r²SCAN gives CsIn3 in I-4m2 a DOS effective mass md* of the conduction band of 0.36 m0, a Nc at 300 K of 5.4e+18 per cm³, an energy offset of the second conduction band from the first of 0.41 eV, a hole effective mass of 0.21 m0, a valence-band density-of-states effective mass of 1.3 m0 and an effective density of states for holes at T = 300 K of 3.9e+19 per cm³.
r²SCAN+rVV10 gives C15H19IN2O4S2 in P1 a mean Bader basin volume V_Bader of C of 9.5 Å³, a mean Bader basin volume V_Bader of H of 6.1 Å³, a mean Bader basin volume V_Bader of O of 17.2 Å³, a mean Bader basin volume V_Bader of N of 12.4 Å³, a mean Bader basin volume V_Bader of S of 14.2 Å³ and a mean Bader basin volume V_Bader of I of 55.9 Å³.
r²SCAN gives Na4Cu2S3 in I41/a an E_form of -0.96 eV per atom.
r²SCAN predicts that TiV4Fe in C2/m has a mean Bader basin volume V_Bader of Ti of 10.8 Å³, a mean Bader basin volume V_Bader of V of 13.5 Å³ and a mean Bader basin volume V_Bader of Fe of 16.9 Å³.
r²SCAN+U+rVV10 predicts that Tl4MnCl6 in P4/mnc has an antiferromagnetic transition temperature of 0.72 K, a mean-field estimate of the ordering temperature of 1.1 K, a Curie-Weiss temperature θCW of -2.6 K, a spin wave (SW) bandwidth WSW of 0.16 meV, a maximum spin-wave velocity of 0.095 km/s and a magnon velocity (minimum) of 0.06 km/s.
r²SCAN gives Ca8Al in I4/mmm a resistivity–mean free path product along the worst axis of 27.9 ×10⁻¹⁶ Ω m².
r²SCAN predicts that TiRhPt2 in P4/mmm has a mean Bader basin volume V_Bader of Ti of 8.8 Å³, a mean Bader basin volume V_Bader of Rh of 15.1 Å³ and a mean Bader basin volume V_Bader of Pt of 17.3 Å³.
r²SCAN predicts that Ba2Ga4AlGe3 in P-4m2 has a mean Bader basin volume V_Bader of Ba of 26.2 Å³, a mean Bader basin volume V_Bader of Ga of 21.5 Å³, a mean Bader basin volume V_Bader of Al of 17.2 Å³ and a mean Bader basin volume V_Bader of Ge of 24.7 Å³.
r²SCAN predicts that ZrTi2O6 in Cm has a mean Bader basin volume V_Bader of Zr of 10.4 Å³, a mean Bader basin volume V_Bader of Ti of 6.9 Å³ and a mean Bader basin volume V_Bader of O of 13.3 Å³.
r²SCAN gives AgPdPtO4 in Imma a Pd-site μ_spin magnitude (incl. SOC) of 0.51 μ_B.
r²SCAN predicts that Cu5AgAl2 in Pbam has a N(EF) of 0.29 per eV per atom.
r²SCAN+U gives MnSn3(PO4)4 in Pm an effective mass of electrons of 0.93 m0.
r²SCAN+rVV10 predicts that PmHBr2 in R3m has a nearest-neighbour bond length d(Pm–H) of 2.27 Å and a nearest-neighbour bond length d(Pm–Br) of 2.99 Å.
r²SCAN gives TiIr3Ga2 in Cmmm a resistivity–mean free path product along the worst axis of 158 ×10⁻¹⁶ Ω m² and a current spin polarization of 53 %.
r²SCAN predicts that FePd2 in I4/mmm has a total magnetic moment per atom of 1.30 Bohr magnetons per atom.
r²SCAN+rVV10 predicts that La2NICl2 in C2/m has an energy separation ΔE to the next valence band of 0.27 eV.
r²SCAN gives Fe14CoRu in Cmmm a closest Fe–Fe contact distance of 2.47 Å, a nearest-neighbour bond length d(Fe–Co) of 2.48 Å and a nearest-neighbour bond length d(Fe–Ru) of 2.49 Å.
r²SCAN predicts that IrPt2Ga8 in C2/m has an average interband ε₂ between 800 and 2500 nm of 41.
r²SCAN gives Ti2Sb in I4/mmm an E_form of -0.55 eV per atom.
r²SCAN+rVV10 predicts that C4H8Cd3N6O10S2 in P21/c has a number of 2p electrons per nitrogen atom in filled states of 3.6, a band center ε_2p − E_VBM of occupied N states of -3.70 eV, a number of 1s electrons per hydrogen atom in filled states of 0.5, a band center ε_1s − E_VBM of occupied H states of -6.25 eV, a number of 3p electrons per sulfur atom in filled states of 1.2 and a band center ε_3p − E_VBM of occupied S states of -5.90 eV.
r²SCAN+rVV10 gives BaPtCuBi2 in P21/m a Ba 5d partial density of states at the Fermi level per eV per Ba atom of 0.29, a Pt 5d partial density of states at the Fermi level per eV per Pt atom of 0.30, a Cu 3d partial density of states at the Fermi level per eV per Cu atom of 0.12, a Bi 6s partial density of states at the Fermi level per eV per Bi atom of 0.027 and a Bi 6p partial density of states at the Fermi level per eV per Bi atom of 0.45.
r²SCAN gives ScRuSb2 in P4/nmm a bare Drude plasma energy of 4.97 eV, a lowest unscreened intraband plasma energy over electric-field directions of 3.18 eV, a lowest plasmon energy ħω_pl of 17.83 eV, a plasmonic quality factor −ε1/ε2 at 633 nm of 0.14, a solar absorptance of an opaque sample of 37 % and a daylight transmittance of a 10 nm film of 25 %.
r²SCAN gives BaGd2O4 in Fd-3m a barium electric field gradient (Vzz) of 0.00 ×10²¹ V/m², a gadolinium electric field gradient (Vzz) of -22.2 ×10²¹ V/m², a quadrupole asymmetry parameter for gadolinium of 0.00, a Gd quadrupolar coupling magnitude of 683 MHz, a frequency of the uppermost Gd NQR line of 341 MHz and an oxygen electric field gradient (Vzz) of -2.11 ×10²¹ V/m².
r²SCAN+U predicts that CaIn2CrF6 in Pmmn has a calcium electric field gradient (Vzz) of -1.40 ×10²¹ V/m², a quadrupole asymmetry parameter for calcium of 0.65, a Ca quadrupolar coupling magnitude of 1.38 MHz, a frequency of the uppermost Ca NQR line of 0.283 MHz, an indium electric field gradient (Vzz) of -10.4 ×10²¹ V/m² and a quadrupole asymmetry parameter for indium of 0.12.
r²SCAN predicts that ScAgZn4 in P6/mmm has a mean atoms-in-molecules (AIM) charge on Sc of 1.51 e, a mean atoms-in-molecules (AIM) charge on Ag of -0.47 e and a mean atoms-in-molecules (AIM) charge on Zn of -0.26 e.
r²SCAN predicts that the 193Ir Mössbauer effect in FeCoIrAl in F-43m has an Ir isomer shift relative to Ir metal of 0.63 mm/s and a nuclear quadrupole splitting of Ir of 0.00 mm/s.
HSE predicts that Sc2FeNiC in P4/mmm has a calculated Eg of 0.00 eV.
r²SCAN predicts that FrLi3S2 in C2/m has a mean atoms-in-molecules (AIM) charge on Fr of 0.79 e, a mean atoms-in-molecules (AIM) charge on Li of 0.87 e and a mean atoms-in-molecules (AIM) charge on S of -1.71 e.
r²SCAN gives Ba3SrCa4 in I4/mmm a mean Bader basin volume V_Bader of Ba of 45.8 Å³, a mean Bader basin volume V_Bader of Sr of 37.1 Å³ and a mean Bader basin volume V_Bader of Ca of 62.7 Å³.
r²SCAN+rVV10 gives PbThF6 in P2/c a lead electric field gradient (Vzz) of -10.9 ×10²¹ V/m², a quadrupole asymmetry parameter for lead of 0.52, a thorium electric field gradient (Vzz) of -27.8 ×10²¹ V/m², a quadrupole asymmetry parameter for thorium of 0.19, a Th quadrupolar coupling magnitude of 2093 MHz and a frequency of the uppermost Th NQR line of 624 MHz.
r²SCAN gives Ag3In2Sn2 in C2/m a N(EF) of 0.32 per eV per atom.
HSE gives K2NpTiO6 in Fm-3m a calculated minimum vertical gap between the valence and conduction bands of 3.26 eV.